DFT results

crystal  system  method  remark  thermochemical threshold energy at 0 K [eV]
gas-phase dissociative electron attachment e⁻ + VCp2 → VCp⁻ + Cp  -  r2SCAN-D4//ωB97X-D3(BJ)  not checked against measurements; a ground state's spin is unsure  4.40
Cl⁻ formation from gaseous NiCl2(AsH3) by electron-induced ion-pair dissociation, leaving NiCl(AsH3)⁺  -  r2SCAN-D4//ωB97X-D3(BJ)  not checked against measurements; an electronic state is unsure  7.72
gas-phase dissociative electron attachment e⁻ + Sn(iPr)(NMe2) → Sn(NMe2)⁻ + iPr  -  r2SCAN-D4//ωB97X-D3(BJ)  not checked against measurements  1.05
electron-impact cracking of CFI3 gas to CI3⁺ + F + 2e⁻  -  ωB97M-V//ωB97X-D3(BJ)  -  11.81
electron-induced loss of a singly charged hydrogen cation from gas-phase ZrH2 leaving neutral ZrH and 2 free electrons  -  B2GP-PLYP-D3(BJ)//ωB97X-D3(BJ)  not checked against measurements; a ground state's spin is unsure  16.57
gas-phase reaction e + SbOBr3 → SbOBr2⁺ + Br + 2e with rearrangement of the fragment ion  -  ωB97M-V//ωB97X-D3(BJ)  not checked against measurements  10.77
gas-phase dissociative ionization e⁻ + SiH3(OPh) → SiH3 + OPh⁺ + 2 e⁻  -  CCSD(T)//ωB97X-D3(BJ)  not checked against measurements  12.52
gas-phase DEA reaction RuH4 + e⁻ → RuH3⁻ + H  -  CCSD(T)//ωB97X-D3(BJ)  not checked against measurements; a ground state's spin is unsure  1.89
the gas-phase dissociative ionization e⁻ + HfCl2 → HfCl + Cl⁺ + 2 e⁻  -  PBE0-D3(BJ)//ωB97X-D3(BJ)  not checked against measurements  18.23
the gas-phase dissociative electron attachment e⁻ + SiHFBrI → SiFBrI + H⁻  -  B2GP-PLYP-D3(BJ)//ωB97X-D3(BJ)  not checked against measurements  3.19
gas-phase dissociative electron attachment e⁻ + SnH2(NMe3) → SnH2⁻ + NMe3  -  PBE0-D3(BJ)//ωB97X-D3(BJ)  not checked against measurements  -0.20
gas-phase ion-pair formation e⁻ + TMCTS → C3H13O4Si4⁺ (SMILES C[SiH]1O[SiH]O[SiH](C)O[SiH](C)O1) (rearranged) + CH3⁻ + e⁻  parent molecule: 2,4,6,8-tetramethylcyclotetrasiloxane  r2SCAN-D4//ωB97X-D3(BJ)  not checked against measurements  9.55
gas-phase dissociative electron attachment e⁻ + Si(OMe)3(OEt) → Si(OMe)3⁻ + OEt  -  ωB97M-V//ωB97X-D3(BJ)  not checked against measurements; a structure keeps a stray imaginary mode  3.81
gas-phase dissociative electron attachment e⁻ + SnPhCl3 → SnCl3 + Ph⁻  -  PBE0-D3(BJ)//ωB97X-D3(BJ)  not checked against measurements  2.23
electron-impact ion-pair formation of Lu⁺ and H⁻ from gas-phase LuH  -  r2SCAN-D4//ωB97X-D3(BJ)  not checked against measurements  8.11
the gas-phase ion-pair formation e⁻ + TaO2F → TaOF⁺ + O⁻ + e⁻  -  ωB97M-V//ωB97X-D3(BJ)  not checked against measurements  13.42
the gas-phase ion-pair formation e⁻ + SnCl2(PMe3) → SnCl2⁻ + PMe3⁺ + e⁻  -  ωB97M-V//ωB97X-D3(BJ)  not checked against measurements  7.27
gas-phase dissociative ionization e⁻ + iPr → CMe2⁺ + H + 2 e⁻  parent molecule: isopropyl radical  PBE0-D3(BJ)//ωB97X-D3(BJ)  not checked against measurements  11.81
gas-phase dissociative ionization e⁻ + Zn(CH2SiMe3)Cl → Zn(CH2SiMe3)⁺ + Cl + 2 e⁻  -  r2SCAN-D4//ωB97X-D3(BJ)  not checked against measurements  11.60
gas-phase ion-pair formation e⁻ + Te(SMe)2 → Te(SMe)⁺ + SMe⁻ + e⁻  -  ωB97M-V//ωB97X-D3(BJ)  not checked against measurements; a ground state's spin is unsure  8.51
I⁻ formation from gaseous MnI(CO)2 by electron-induced ion-pair dissociation, leaving Mn(CO)2⁺  -  ωB97M-V//ωB97X-D3(BJ)  not checked against measurements  6.47
the gas-phase dissociative electron attachment e⁻ + Si2Me6 → SiMe2(SiMe3)⁻ + CH3  -  ωB97M-V//ωB97X-D3(BJ)  not checked against measurements  2.62
the gas-phase ion-pair formation e⁻ + VBr → V⁺ + Br⁻ + e⁻  -  B2GP-PLYP-D3(BJ)//ωB97X-D3(BJ)  not checked against measurements  7.04
gas-phase dissociative ionization e⁻ + Ta(NtBu)(OH)3 → Ta(NtBu)(OH)2 + OH⁺ + 2 e⁻  -  PBE0-D3(BJ)//ωB97X-D3(BJ)  not checked against measurements  18.28
the gas-phase ion-pair formation e⁻ + Hf(NMe2)2(OiPr) → Hf(NMe2)2⁺ + OiPr⁻ + e⁻  -  r2SCAN-D4//ωB97X-D3(BJ)  not checked against measurements  9.01
dissociative attachment process e + RuF(CO)2 → F⁻ + Ru(CO)2 in the gas phase  -  PBE0-D3(BJ)//ωB97X-D3(BJ)  not checked against measurements  1.56
F⁻ formation from gas-phase ZnF by electron attachment with loss of atomic Zn  -  PBE0-D3(BJ)//ωB97X-D3(BJ)  not checked against measurements  -0.32
the gas-phase dissociative ionization e⁻ + AlO(OH) → Al(OH)⁺ + O + 2 e⁻  -  CCSD(T)//ωB97X-D3(BJ)  not checked against measurements  13.32
gas-phase dissociative electron attachment e⁻ + Si(O)MeF → Si(O)Me + F⁻  -  ωB97M-V//ωB97X-D3(BJ)  not checked against measurements  3.10
gas-phase dissociative electron attachment e⁻ + SiMe3(NMe2) → SiMe3⁻ + NMe2  -  B2GP-PLYP-D3(BJ)//ωB97X-D3(BJ)  not checked against measurements  3.27
gas-phase dissociative electron attachment e⁻ + SiEt3Cl → SiEt3 + Cl⁻  -  PBE0-D3(BJ)//ωB97X-D3(BJ)  not checked against measurements  1.46
gas-phase dissociative electron attachment e⁻ + InMeBr → InMe⁻ + Br  -  CCSD(T)//ωB97X-D3(BJ)  not checked against measurements  2.02